DFT results

Formula, Space group, System, Theory, Remark, Substitution energy [eV]
Cs3PtO4, I4/mmm, "Se substitutional on O (Se_O), 1/16 substitution", DFT (LDA), doubtful: it includes the strain energy of another functional's geometry, 2.73
MgCdHg3S5, R3m, "Br substitutional on S (Br_S) (next to 1 Cd and 3 Hg), 1/20 substitution", DFT (r2SCAN), doubtful, 0.14
GeSi5, Pmn2_1, "N substitutional on Ge (N_Ge), 1/4 substitution", hybrid DFT (HSE06), -, 1.68
double perovskite Sr2CoNbO6, Fm-3m, "S substitutional on O (S_O), 1/24 substitution", hybrid DFT (HSE06), doubtful: it includes the strain energy of another functional's geometry, 4.39
Zr3Ni4Bi2Sb2, Fmm2, "V substituting for Zr (site 2 of 2), 1 in 9", hybrid DFT (HSE06), doubtful: it includes the strain energy of another functional's geometry, 1.92
Ga4NPAs2, I-42m, "Pb substitutional on Ga (Pb_Ga), 1/16 substitution", PBEsol+D3, doubtful: it includes the strain energy of another functional's geometry, 1.87
Al6C3N2, R-3m, "Bi substituting for Al (next to 3 C), 1 in 18", PET-OMat-S (machine-learned potential), -, 5.26
NH4At, P-43m, "As substitutional on N (As_N), 1/8 substitution", SOGGA, doubtful: it includes the strain energy of another functional's geometry, 3.44
AgInSe2, R-3m, "Ta substituting for Ag, 1 in 13", MACE-MPA-0 (machine-learned potential), -, -0.81
Ga6Al2NP7, R3m, "Se substitutional on P (Se_P) (site 3 of 7), 1/21 substitution", PET-OMAD-S (machine-learned potential), -, -0.25
Ta3Sn, Pm-3n, "Mn substitutional on Sn (Mn_Sn), 1/8 substitution", MACE-MPA-0 (machine-learned potential), -, 0.39
TiMo2TaS8, P-6m2, "Re substitutional on Mo (Re_Mo), 1/6 substitution", hybrid DFT (HSE06), doubtful: it includes the strain energy of another functional's geometry, 1.38